Computed values

tetragonal Si₇C (space group I4̄2m) was studied in r²SCAN+rVV10, where its heat of formation equals 0.1 eV/atom.

Within PET-MAD-S 1.6 (machine-learned potential), Sr3Pt4Ge2 (space group C2/m) is found to have a heat of formation of -0.9 eV/atom.

monoclinic IrPtCo₆Si₄ (space group Pm) was studied in HSE06 (remark: doubtful: it includes the strain energy of another functional's geometry), where its heat of formation equals -0.4 eV/atom.

Within MACE-MPA-0 (machine-learned potential), orthorhombic ScAsTe (space group Pnma) is found to have a heat of formation of -1.0 eV/atom.

Within PBEsol, trigonal CuZnOS (space group P3m1) is found to have a heat of formation of -0.7 eV/atom.

Within PET-MAD-S 1.6 (machine-learned potential), tetragonal LaPdGeN (space group P4/nmm) is found to have a heat of formation of -1.0 eV/atom.

Within SevenNet-0 (machine-learned potential), orthorhombic Ta₅W₆Mo (space group Immm) is found to have a heat of formation of -0.2 eV/atom.

Within PBEsol, trigonal Nb₃VGa₂C₂ (space group P3m1) is found to have a heat of formation of -0.6 eV/atom.

Within PET-OMAD-S (machine-learned potential), K3RbAuBr2Cl (space group Pm) is found to have a heat of formation of -1.4 eV/atom.

Within r2SCAN, orthorhombic V₂Pd₃ (space group Cmcm) is found to have a heat of formation of -0.2 eV/atom.

Within PET-OMAD-S (machine-learned potential), orthorhombic HfPtSi (space group Pnma) is found to have a heat of formation of -1.2 eV/atom.

Within r²SCAN+SOC, rhombohedral Pt₃Ag (space group R3̄m) (remark: doubtful: it includes the strain energy of another functional's geometry) is found to have a heat of formation of 0.0 eV/atom.

Within LDA, tetragonal SrPd₂ZnAl (space group I4̄m2) (remark: doubtful: it includes the strain energy of another functional's geometry) is found to have a heat of formation of -0.6 eV/atom.

trigonal Zr₆CO₂ (space group P3̄1m) was studied in LDA (remark: doubtful: it includes the strain energy of another functional's geometry), where its heat of formation equals -1.6 eV/atom.

Within SOGGA, Ta2PtAl3 (space group P63/mmc) (remark: doubtful: it includes the strain energy of another functional's geometry) is found to have a heat of formation of -0.6 eV/atom.

Within rVV10, orthorhombic Zr₅Sc₃Si (space group Fmm2) (remark: doubtful: it includes the strain energy of another functional's geometry) is found to have a heat of formation of -0.1 eV/atom.

orthorhombic TaNb₃Ru₆ (space group Amm2) was studied in PBEsol, where its heat of formation equals -0.1 eV/atom.

Within HSE06, monoclinic Zr₆C₃N₂ (space group C2/m) (remark: doubtful: it includes the strain energy of another functional's geometry) is found to have a heat of formation of -1.3 eV/atom.

orthorhombic NaOsO₃ (space group Pnma) was studied in TM (remark: doubtful: it includes the strain energy of another functional's geometry), where its heat of formation equals -1.2 eV/atom.

tetragonal HgGeSb₂ (space group I4̄2d) was studied in MACE-MPA-0 (machine-learned potential), where its heat of formation equals 0.1 eV/atom.

Within r2SCAN, monoclinic FeCo₂Pt₅Ni₂ (space group P2/m) is found to have a heat of formation of -0.2 eV/atom.

rhombohedral Al₅B₂N₇ (space group R3m) was studied in HSE06 (remark: doubtful: it includes the strain energy of another functional's geometry), where its heat of formation equals -1.2 eV/atom.

monoclinic Sr₂IrIn₂ (space group C2/m) was studied in r2SCAN, where its heat of formation equals -0.5 eV/atom.

Within SevenNet-0 (machine-learned potential), tetragonal MnFe₂PdNi₂ (space group P4/mmm) is found to have a heat of formation of 0.0 eV/atom.